First-principles data

With r2SCAN meta-GGA, we obtain for a substitutional Si impurity at the P site (SiP) in CsNaCuP (P2<sub>1</sub>/m) (1 out of 8) a cell spin magnetic moment of 1 μ_B and a highest spin moment of any atom of 0.166 μ_B.
Calculations on a neutral S-on-Au antisite (site 1 of 2) in Tl2Au4S3 (Pmmn) (36-atom cell) with GGA-PBEsol yield a cell spin magnetic moment of 0.949 μ_B and a highest spin moment of any atom of 0.204 μ_B.
With HISS, we obtain for a neutral C vacancy defect (VC) (site 1 of 3) in CrTi<sub>3</sub>C<sub>3</sub>N (Cm) (cell size N<sub>atoms</sub> = 32) a cell spin magnetic moment of 0.115 μ_B and a highest spin moment of any atom of 2.405 μ_B.
With GGA-PBEsol, we obtain for a substitutional Pb impurity at the Na site (PbNa) (site 1 of 2) in KNa<sub>2</sub>LaCl<sub>6</sub> (R3) (1 out of 6) a cell spin magnetic moment of 1 μ_B and a highest spin moment of any atom of 0.285 μ_B.
With r2SCAN meta-GGA, we obtain for neutral interstitial O (O<sub>i</sub>) in KVS<sub>2</sub>O<sub>8</sub> (R-3) (cell size N<sub>atoms</sub> = 36) a cell spin magnetic moment of 4 μ_B and a highest spin moment of any atom of 1.600 μ_B.
Calculations on a substitutional Sb impurity at the S site (SbS) (site 3 of 7) in a sheet of ordered WS<sub>1.4</sub>Se<sub>0.6</sub> (1 out of 14) with DFT-LDA yield a cell spin magnetic moment of 0.989 μ_B and a highest spin moment of any atom of 0.212 μ_B.
With r2SCAN meta-GGA, we obtain for a substitutional Fe impurity at the Pt site (FePt) in PtAg<sub>3</sub> (Pm-3m) (1 out of 8) a cell spin magnetic moment of 3.216 μ_B and a highest spin moment of any atom of 3.353 μ_B.
Calculations on In substituting for Sn in SrSnF6 (Fm-3m) (1 in 4) with vdW-DF2 yield a cell spin magnetic moment of 1.001 μ_B and a highest spin moment of any atom of 0.124 μ_B.
With PBEsol+D3(BJ), we obtain for a substitutional Sb impurity at the Ge site (SbGe) in Cs<sub>2</sub>GeP<sub>2</sub> (Ibam) (1 out of 6) a cell spin magnetic moment of 1 μ_B and a highest spin moment of any atom of 0.077 μ_B.
Calculations on a neutral Bi vacancy defect (VBi) in K<sub>4</sub>Ag<sub>2</sub>SbBi (Amm2) (cell size N<sub>atoms</sub> = 32) with r2SCAN meta-GGA (remark: doubtful: the moment doesn't fit the electron count, so bands are partly filled on this k-mesh) yield a cell spin magnetic moment of 0.745 μ_B and a highest spin moment of any atom of 0.022 μ_B.
With r2SCAN+rVV10, we obtain for a substitutional Co impurity at the Fe site (CoFe) (8-fold site) in Fe<sub>5</sub>Ge<sub>3</sub> (P6<sub>3</sub>/mcm) (1 out of 20) (remark: doubtful: the cells may differ in a second way, such as a distortion that only some of them made, so their differences needn't come from the stated change) a cell spin magnetic moment of 44 μ_B.
With r2SCAN meta-GGA, we obtain for neutral Rb on the Ag site (RbAg) in Rb<sub>2</sub>AgCrCl<sub>6</sub> (Fm-3m) (cell size N<sub>atoms</sub> = 40) a cell spin magnetic moment of 12 μ_B and a highest spin moment of any atom of 2.850 μ_B.
With GGA-PBEsol, we obtain for a substitutional H impurity at the O site (H<sub>O</sub>) in tetragonal LaVO<sub>4</sub> (3.12% H-doped) a cell spin magnetic moment of 0.926 μ_B and a highest spin moment of any atom of 0.541 μ_B.
With OFR2, we obtain for a H_{i}^0 center in beta1-K2UF6 (27-atom cell) a cell spin magnetic moment of 7 μ_B and a highest spin moment of any atom of 2.248 μ_B.
Calculations on a substitutional Cr impurity at the Ag site (CrAg) in delafossite AgInO<sub>2</sub> (R-3m) (7.69% Cr-doped) with RS-DDH yield a cell spin magnetic moment of 5 μ_B.
With GGA-PBEsol, we obtain for neutral P on the Al site (PAl) in Ga<sub>2</sub>AlBP<sub>4</sub> (P3m1) (cell size N<sub>atoms</sub> = 32) (remark: doubtful) a cell spin magnetic moment of 0.209 μ_B and a highest spin moment of any atom of 0.037 μ_B.